[r2SCAN+rVV10] hydroxylated monoclinic HfO2(-111), with 2.3 terminal OH and 2.3 bridging OH per nm², band of the skeletal bend at Hf bonded to five O (mixed with the Hf-O stretch of O bonded to C and two Hf; the lower in wavenumber of 2 such; 2 modes per cell) at the reacting site after the step O-H* + Hf(OMe)4 → O-Hf(OMe)3* + MeOH, 1.3 nm² cell (remark: the product may have lower forms; less sure, as it couples to atoms that were held): participation of the named motion in the band = 44 %
[r2SCAN+rVV10] α-cristobalite SiO2(101) surface with 4.9 NH2/nm², band of the scissor of NH2 bonded to Si (one mode per cell) at the reacting site after the step N-H* + Hf(NEtMe)4 → N-Hf(NEtMe)3* + HNEtMe, cell covering 1.6 square nanometres (remark: one of several forms of this termination; the product may have lower forms): participation of the named motion in the band = 80 %
[r2SCAN+rVV10] Si(110) surface with all other sites capped by H, band of the rock of CH3 bonded to Si (mixed with the wag of SiH2 bonded to C and Si; Si-C stretch of CH3 bonded to Si; the lower in wavenumber of 2 such; one mode per cell) at the reacting site before the step SiH2CH3* → SiH* + CH4(g) (at two bonded surface atoms (Si-SiH2CH3 and Si-H)), cell covering 1.3 square nanometres: participation of the named motion in the band = 42 %
[r2SCAN+rVV10] OH-terminated α-Al2O3(0001) with 15.3 bridging OH nm⁻², band of the antisymmetric deformation of CH3 bonded to C (mixed with the antisymmetric deformation of CH3 bonded to O; 4 modes per cell) at the reacting site after the step O-H* + Hf(MeCp)2Me(OMe) → O-Hf(MeCp)2(OMe)* + CH4, cell covering 1.4 square nanometres (remark: the product may have lower forms): participation of the named motion in the band = 58 %
[r2SCAN+rVV10] β-Si3N4(0001) with 6.0 NH2/nm² and 6.0 NH/nm², band of the antisymmetric deformation of CH3 bonded to Si (4 modes per cell) at the reacting site after the step N-H* + SiMe3(NMe2) → N-SiMe2(NMe2)* + CH4, cell covering 1.5 square nanometres (remark: the product may have lower forms): participation of the named motion in the band = 77 %
[r2SCAN+rVV10] adsorbate-free Ru(0001), band of the antisymmetric deformation of CH3 bonded to Ru and Si (mixed with the antisymmetric deformation of CH3 bonded to Si; the higher in wavenumber of 2 such; 2 modes per cell) at the reacting site before the step Cl* + SiMe3* → SiMe3Cl (earlier: SiMe3Cl dissociates at its bond to Cl), cell covering 1.0 square nanometres: participation of the named motion in the band = 72 %